First-principles data

Formula	Symmetry	Method	Remark	Result
triclinic CsTaOBrCl3	P1, No. 1	DFT-PBEsol	doubtful	direction-averaged hole mass m_h (harmonic mean) 1.797 m₀
MgGeSbAsO8	Cm	vdW-DF2	doubtful	direction-averaged hole mass m_h (harmonic mean) 1.430 m₀
monoclinic Rb6H4IBr	C2/m, No. 12	r²SCAN+rVV10	doubtful	direction-averaged hole mass m_h (harmonic mean) 2.194 m₀
YAuO2	R-3m	WC	-	direction-averaged hole mass m_h (harmonic mean) 0.535 m₀
trigonal MgHgZn2Se4	P3m1, No. 156	GLLB-SC	-	direction-averaged hole mass m_h (harmonic mean) 0.315 m₀
Sc2InAlN4	P2/m	mTASK	doubtful	direction-averaged hole mass m_h (harmonic mean) 0.475 m₀
Li3Zr3Pd2PtGa3	Imm2	DFT-PBEsol	doubtful	direction-averaged hole mass m_h (harmonic mean) 0.835 m₀
Ti2SnO6	Ima2	MS0	doubtful	direction-averaged hole mass m_h (harmonic mean) 4.921 m₀
Ga2TeS	R3m	LDA+SOC	-	direction-averaged hole mass m_h (harmonic mean) 0.266 m₀
tetragonal BaAl2Se4	I4/m, No. 87	DFT (r2SCAN)	-	direction-averaged hole mass m_h (harmonic mean) 0.957 m₀
monoclinic K2RbSc3Te6	Cm, No. 8	AK13	doubtful	direction-averaged hole mass m_h (harmonic mean) 0.487 m₀
trigonal NaGeAs	P3m1, No. 156	SCAN+rVV10	-	direction-averaged hole mass m_h (harmonic mean) 0.386 m₀
orthorhombic Al5P4As	Imm2, No. 44	optB88-vdW	-	direction-averaged hole mass m_h (harmonic mean) 0.446 m₀
Hg3Mg2Zn2Se7	P1	DFT-PBEsol	-	direction-averaged hole mass m_h (harmonic mean) 0.163 m₀; G_VRH 17.50 GPa; Hill-averaged Young's modulus 47.31 GPa; largest normal-mode wavenumber at the simulation cell's Brillouin-zone center 283.1 cm-1; mixing enthalpy with respect to R3 Hg3Zn4Se7 and R3 Hg3Mg4Se7 2.298 meV atom⁻¹; ν_H 0.352
monoclinic MgZn3Ge2O8	Cm, No. 8	DFT (LDA)	-	direction-averaged hole mass m_h (harmonic mean) 1.353 m₀
trigonal YHgO6I	P312, No. 149	MS1	-	direction-averaged hole mass m_h (harmonic mean) 2.340 m₀